We ran r²SCAN on interstitial O2 in a-Ga2O3 (0 charge state, spin-triplet O2 molecule, neither O coordinated to a metal) (remark: a learned potential made the glass) and found that its interatomic distance in the O–O bond is 1.205 Å, its highest harmonic wavenumber of the defect with the host atoms frozen is 1618 cm-1 and its mean atoms-in-molecules (AIM) charge of that oxygen is -0.01 e. When amorphous InGaZnO4 containing an O_i defect (charge 0, as a peroxide ion, with O bonded to Ga at 1.94 Å, Ga at 2.32 Å, and O bonded to Ga at 1.89 Å, Zn at 2.27 Å, Zn at 2.36 Å) is calculated with r²SCAN (remark: a learned potential made the glass), the interatomic distance in the O–O bond is 1.497 Å, the highest harmonic wavenumber of the defect with the host atoms frozen is 836 cm-1 and the mean atoms-in-molecules (AIM) charge of that oxygen is -0.71 e. When O interstitial in amorphous In-Ga-Zn-O (In:Ga:Zn = 5:1:3) (charge 0, as a peroxide ion, with O bonded to Ga at 1.92 Å, In at 2.46 Å, In at 2.61 Å, and O bonded to Zn at 2.11 Å, In at 2.15 Å) is calculated with r²SCAN (remark: a learned potential made the glass), the interatomic distance in the O–O bond is 1.498 Å, the highest harmonic wavenumber of the defect with the host atoms frozen is 874 cm-1 and the mean atoms-in-molecules (AIM) charge of that oxygen is -0.72 e. We ran r²SCAN on the peroxide state of self-trapped holes (charge +2) in amorphous Ga-Zn oxide with cation ratio Ga:Zn = 1:5 (charge +2, as a peroxide ion, with O bonded to Zn at 1.99 Å, Zn at 2.07 Å, Zn at 2.08 Å, and O bonded to Zn at 2.08 Å, Zn at 2.13 Å, Zn at 2.16 Å) (remark: a learned potential made the glass; the holes would rather be in the valence band) and found that its interatomic distance in the O–O bond is 1.512 Å, its highest harmonic wavenumber of the defect with the host atoms frozen is 775 cm-1 and its mean atoms-in-molecules (AIM) charge of that oxygen is -0.71 e.